{"formula": "elementary step cyclo-C5* → CCCCC* on the Mo(321) surface", "case": "ring-C5: a ring of bare carbon atoms", "xc": "harmonic transition-state theory on RPBE//rev-vdW-DF2", "log10(k1/s⁻¹), forward step, T = 200 °C": 9.7, "log10(k1/s⁻¹), forward step, T = 300 °C": 10.3, "log10(k1/s⁻¹), forward step, T = 400 °C": 10.7, "log10(k_rev/s⁻¹) at 300 °C": -6.3}
{"formula": "reaction Ni(tmeda)Cl2* + Al(N(CH3)2)2* → Ni(tmeda)Cl* + Al(N(CH3)2)2Cl* on Al/Ni-terminated NiAl(110)", "case": "tmeda: tetramethylethylenediamine", "xc": "harmonic transition-state theory on rev-vdW-DF2", "remark": "this method missed its lab check on barriers; no saddle was found on the path", "log10 of the forward rate constant in s⁻¹ at 200 °C, per site at unit coverages": 10.7, "log10 of the forward rate constant in s⁻¹ at 300 °C, per site at unit coverages": 11.3, "log10 of the forward rate constant in s⁻¹ at 400 °C, per site at unit coverages": 11.7, "log10 kb (s⁻¹ per site, unit coverages) at 300 °C": -2.2}
{"formula": "reaction Al(dmap)* → Al* + dmap* on Cu(111)", "case": "dmap: 1-dimethylamino-2-propoxide", "xc": "harmonic transition-state theory on rev-vdW-DF2", "remark": "this method missed its lab check on barriers; the saddle has no imaginary mode on a rigid slab; DFT didn't follow the whole path", "log10(k1/s⁻¹), forward step, T = 200 °C": -9.2, "log10(k1/s⁻¹), forward step, T = 300 °C": -5.5, "log10(k1/s⁻¹), forward step, T = 400 °C": -2.8, "log10 kb (s⁻¹ per site, unit coverages) at 300 °C": 10.1}
{"formula": "reaction Ru(C6H6)(chd)* → Ru(cyclo[CH2CHCHCHCHCH])(C6H6)* + H* on Ru(0001) precovered with 7.5 NH per nm²", "case": "1.59 nm² cell, chd: 1,3-cyclohexadiene", "xc": "harmonic transition-state theory on r2SCAN+rVV10//rev-vdW-DF2", "remark": "the same calculation in rev-vdW-DF2 missed its lab check on clean surfaces' barriers; may be too fast, as any rise to the separated fragments isn't counted", "log10(k1/s⁻¹), forward step, T = 200 °C": 5.2, "log10(k1/s⁻¹), forward step, T = 300 °C": 6.5, "log10(k1/s⁻¹), forward step, T = 400 °C": 7.5}
{"formula": "reaction Al(C2H5)(Cp)* → Al(C2H5)* + (Cp)* on Al/Co-terminated CoAl(110)", "xc": "harmonic transition-state theory on r2SCAN+rVV10//rev-vdW-DF2", "remark": "the same calculation in rev-vdW-DF2 missed its lab check on barriers; the slab's lower magnetic state isn't used", "log10(k1/s⁻¹), forward step, T = 200 °C": 7.0, "log10(k1/s⁻¹), forward step, T = 300 °C": 8.2, "log10(k1/s⁻¹), forward step, T = 400 °C": 9.0, "log10 kb (s⁻¹ per site, unit coverages) at 300 °C": 9.5}
{"formula": "cleavage of hydrogen from surface-bound CHCHCHC, with CCHCHC and H both staying adsorbed, on NbSi2(10-12) terminated by silicon", "xc": "harmonic transition-state theory on RPBE//rev-vdW-DF2", "log10(k1/s⁻¹), forward step, T = 200 °C": 4.7, "log10(k1/s⁻¹), forward step, T = 300 °C": 6.2, "log10(k1/s⁻¹), forward step, T = 400 °C": 7.2, "log10 kb (s⁻¹ per site, unit coverages) at 300 °C": 7.2}
{"formula": "cyclo[CH(SiH3)CHCHCHCH](a) → Cp(a) + SiH3(a) step on a CoSi2(111) slab with Si termination", "xc": "harmonic transition-state theory on optB88-vdW//rev-vdW-DF2", "remark": "the same calculation in rev-vdW-DF2 missed its lab check on barriers", "log10(k1/s⁻¹), forward step, T = 200 °C": 1.7, "log10(k1/s⁻¹), forward step, T = 300 °C": 3.8, "log10(k1/s⁻¹), forward step, T = 400 °C": 5.2, "log10 kb (s⁻¹ per site, unit coverages) at 300 °C": -1.2, "log10 of the reactive uptake coefficient per gas-surface collision at T = 300 °C": -7.8}
{"formula": "the reaction AlH(CH3)2* + TiBr4* → AlH(CH3)2Br* + TiBr3* on Al-terminated γ-TiAl(110)", "xc": "harmonic transition-state theory on r2SCAN+rVV10//rev-vdW-DF2", "remark": "the same calculation in rev-vdW-DF2 missed its lab check on barriers; the energy of spin polarization is rev-vdW-DF2's; the barrier may be too low, as DFT didn't follow the whole path; the slab's lower magnetic state isn't used", "log10 of the forward rate constant in s⁻¹ at 200 °C, per site at unit coverages": -3.8, "log10 of the forward rate constant in s⁻¹ at 300 °C, per site at unit coverages": -0.9, "log10 of the forward rate constant in s⁻¹ at 400 °C, per site at unit coverages": 1.1}
{"formula": "the reaction CO2* → CO* + O* on Rh(211)", "xc": "harmonic transition-state theory on rev-vdW-DF2", "remark": "this method missed its lab check on barriers", "log10(k1/s⁻¹), forward step, T = 200 °C": 6.9, "log10(k1/s⁻¹), forward step, T = 300 °C": 8.0, "log10(k1/s⁻¹), forward step, T = 400 °C": 8.8, "log10 kb (s⁻¹ per site, unit coverages) at 300 °C": 1.3, "log10 of the reactive uptake coefficient per gas-surface collision at T = 300 °C": -2.5}
{"formula": "the reaction Me-amd* + HI* → HMe-amd* + I* on Ir(111)", "case": "HMe-amd: N,N'-dimethylacetamidine, Me-amd: N,N'-dimethylacetamidinate", "xc": "harmonic transition-state theory on r2SCAN+rVV10//rev-vdW-DF2", "remark": "the same calculation in rev-vdW-DF2 missed its lab check on barriers", "log10 of the forward rate constant in s⁻¹ at 200 °C, per site at unit coverages": 9.3, "log10 of the forward rate constant in s⁻¹ at 300 °C, per site at unit coverages": 9.7, "log10 of the forward rate constant in s⁻¹ at 400 °C, per site at unit coverages": 10.0, "log10 kb (s⁻¹ per site, unit coverages) at 300 °C": -2.7}
{"formula": "reaction Ta(N(CH3)2)4(NH3)* → Ta(N(CH3)2)4* + NH3* on N-terminated ε-TaN(10-11)", "xc": "harmonic transition-state theory on RPBE//rev-vdW-DF2", "log10(k1/s⁻¹), forward step, T = 200 °C": 9.5, "log10(k1/s⁻¹), forward step, T = 300 °C": 10.2, "log10(k1/s⁻¹), forward step, T = 400 °C": 10.7, "log10 kb (s⁻¹ per site, unit coverages) at 300 °C": -7.1}
{"formula": "H loss from adsorbed cyclopentadienyl to give cyclo[CCHCHCHCH]* and H* on Al-terminated Al3Ta(110)", "xc": "harmonic transition-state theory on r2SCAN+rVV10//rev-vdW-DF2", "remark": "the same calculation in rev-vdW-DF2 missed its lab check on barriers", "log10(k1/s⁻¹), forward step, T = 200 °C": -2.1, "log10(k1/s⁻¹), forward step, T = 300 °C": 0.5, "log10(k1/s⁻¹), forward step, T = 400 °C": 2.3, "log10 kb (s⁻¹ per site, unit coverages) at 300 °C": 8.0}
{"formula": "reaction Sc(MeCp)2* → Sc(MeCp)* + (MeCp)* on Al/Sc-terminated Al3Sc(111)", "xc": "harmonic transition-state theory on rev-vdW-DF2", "remark": "this method missed its lab check on barriers; DFT didn't follow the whole path", "log10(k1/s⁻¹), forward step, T = 200 °C": 7.4, "log10(k1/s⁻¹), forward step, T = 300 °C": 8.4, "log10(k1/s⁻¹), forward step, T = 400 °C": 9.1, "log10 kb (s⁻¹ per site, unit coverages) at 300 °C": 7.1}
{"formula": "AlH3(N(CH3)3)(ads) → AlH2(N(CH3)3)(ads) + H(ads) on W(110)", "xc": "harmonic transition-state theory on r2SCAN+rVV10//rev-vdW-DF2", "remark": "the same calculation in rev-vdW-DF2 missed its lab check on barriers; it probably has a faster way to split", "log10(k1/s⁻¹), forward step, T = 200 °C": 12.5, "log10(k1/s⁻¹), forward step, T = 300 °C": 12.6, "log10(k1/s⁻¹), forward step, T = 400 °C": 12.7, "log10 kb (s⁻¹ per site, unit coverages) at 300 °C": 10.7, "log10 of the reactive uptake coefficient per gas-surface collision at T = 300 °C": 0.0}
{"formula": "dissociation of adsorbed cyclo[C(CH2CH3)(SiH2)CHCHCHCH] into adsorbed EtCp and SiH2 on the Si-terminated (111) surface of NiSi2", "xc": "harmonic transition-state theory on rev-vdW-DF2", "remark": "this method missed its lab check on barriers", "log10(k1/s⁻¹), forward step, T = 200 °C": 3.1, "log10(k1/s⁻¹), forward step, T = 300 °C": 4.8, "log10(k1/s⁻¹), forward step, T = 400 °C": 6.1, "log10 kb (s⁻¹ per site, unit coverages) at 300 °C": 2.2}
{"formula": "the reaction MoCl4* + H* → MoCl3* + HCl* on Si-terminated tetragonal MoSi2(112)", "xc": "harmonic transition-state theory on rev-vdW-DF2", "remark": "this method missed its lab check on barriers; the barrier may be too low, as DFT didn't follow the whole path", "log10 of the forward rate constant in s⁻¹ at 200 °C, per site at unit coverages": -1.9, "log10 of the forward rate constant in s⁻¹ at 300 °C, per site at unit coverages": 0.7, "log10 of the forward rate constant in s⁻¹ at 400 °C, per site at unit coverages": 2.6, "log10 kb (s⁻¹ per site, unit coverages) at 300 °C": -3.7}
{"formula": "the reaction Al(iPr-amd)Cl* → Al(iPr-amd)* + Cl* on Al-terminated θ-CuAl2(001)", "case": "iPr-amd: N,N'-diisopropylacetamidinate", "xc": "harmonic transition-state theory on rev-vdW-DF2", "remark": "this method missed its lab check on barriers", "log10(k1/s⁻¹), forward step, T = 200 °C": 9.6, "log10(k1/s⁻¹), forward step, T = 300 °C": 10.4, "log10(k1/s⁻¹), forward step, T = 400 °C": 10.9, "log10 kb (s⁻¹ per site, unit coverages) at 300 °C": 13.1}
{"formula": "the reaction Co(CH2CHCH2)* → Co(CH2CHCH)* + H* on Co(0001)", "xc": "harmonic transition-state theory on RPBE//rev-vdW-DF2", "log10(k1/s⁻¹), forward step, T = 200 °C": 7.0, "log10(k1/s⁻¹), forward step, T = 300 °C": 8.1, "log10(k1/s⁻¹), forward step, T = 400 °C": 8.9, "log10 kb (s⁻¹ per site, unit coverages) at 300 °C": 8.7}